Relaxed structures from a DFT study of the etch step (*O)2SiCl2 + HF(g) → (*O)SiCl2F + *OH (HF breaking the Si-O back bond; once the site has reacted with 1 HCl) on α-cristobalite SiO2(101) with 4.9 Cl per nm²

They can include metastable forms, forms that only their symmetry keeps from distorting, and reference structures, such as a clean host or a free molecule. Many lattices were held, and may come from another functional. Learned potentials proposed many of the starting structures, and made any amorphous part.

A slab (9 Cl, 1 F, 10 H, 56 O and 32 Si atoms), relaxed in r2SCAN+rVV10 with the first 40 atoms held:
108
Lattice="12.8567 0 0 -2.0524 12.6918 0 0 0 22.5" pbc="T T F"
H 7.08 2.814 6
H 3.353 5.987 6
H -0.375 9.16 6
H 8.755 12.333 6
H 1.73 0.184 6.474
H 10.859 3.357 6.474
H 7.132 6.53 6.474
H 3.405 9.703 6.474
O 5.86 1.102 7.332
O 2.133 4.275 7.332
O 11.262 7.448 7.332
O 7.535 10.621 7.332
Si 6.589 2.542 7.355
Si 2.862 5.715 7.355
Si -0.866 8.888 7.355
Si 8.264 12.061 7.355
Si 2.254 0.294 7.843
O 9.266 0.518 7.774
Si 11.383 3.467 7.843
O 5.539 3.691 7.774
Si 7.656 6.64 7.843
O 1.812 6.864 7.774
Si 3.929 9.813 7.843
O 10.942 10.037 7.774
O 0 2.816 7.898
O 9.129 5.989 7.898
O 5.402 9.162 7.898
O 1.675 12.335 7.898
Si 5.232 0.017 8.345
O 2.383 1.84 8.29
Si 1.505 3.19 8.345
O 11.512 5.013 8.29
Si 10.634 6.363 8.345
O 7.785 8.186 8.29
Si 6.907 9.536 8.345
O 4.058 11.358 8.29
O 7.806 2.577 8.414
O 4.078 5.75 8.414
O 0.351 8.923 8.414
O 9.48 12.096 8.414
Si 5.377 4.894 8.843
Si 1.649 8.064 8.838
Si 10.78 11.238 8.844
Si 9.1 1.715 8.85
O 10.407 2.67 8.871
O 6.684 5.844 8.868
O 2.953 9.018 8.867
O -0.775 12.197 8.867
O 5.251 0.641 9.843
O 1.542 3.854 9.821
O 10.658 7.004 9.831
O 6.98 10.16 9.829
O 8.89 1.118 10.343
O 5.174 4.295 10.327
O 1.429 7.436 10.306
O 10.6 10.636 10.33
Si 4.624 0.382 11.304
Si 1.037 3.608 11.331
Si 10.136 6.764 11.339
O 5.76 8.343 11.272
Si 6.349 9.854 11.289
O 1.788 11.657 11.29
O 0.354 2.147 11.358
O 9.417 5.314 11.368
O 5.1 10.807 11.598
O 11.084 0.662 11.737
O 3.574 1.562 11.675
Si 9.595 1.282 11.785
O 7.308 3.79 11.813
Si 5.822 4.421 11.803
O -0.033 4.739 11.76
O 3.561 6.955 11.787
Si 2.092 7.621 11.767
O 9.095 7.929 11.753
Si -1.664 10.806 11.823
H 5.158 11.752 11.789
O -0.221 10.088 11.951
O 2.229 9.187 12.124
O 9.692 2.834 12.223
O -1.456 12.366 12.201
Si 12.56 1.01 12.289
Si 8.792 4.172 12.318
O 5.929 5.956 12.282
Si 5.057 7.31 12.285
Si 1.305 10.489 12.29
O 5.842 0.41 12.382
O 2.277 3.702 12.366
O 11.38 6.821 12.37
O 7.551 9.971 12.377
Si 3.516 2.751 12.775
O 4.884 3.595 12.817
Si -0.188 5.959 12.817
O 1.132 6.883 12.83
Si 8.868 9.14 12.809
O 10.152 10.118 12.839
O 8.735 0.426 12.857
H 3.616 12.68 13.234
Cl 12.473 1.664 14.2
Cl 8.764 4.843 14.223
Cl 4.982 8.08 14.154
Cl 1.479 11.144 14.206
Si 8.408 0.068 14.388
F 5.217 11.664 14.38
Cl 3.239 2.015 14.634
Cl -0.45 5.27 14.693
Cl 8.641 8.409 14.675
Cl 7.951 12.003 15.34
Cl 7.659 1.664 15.356
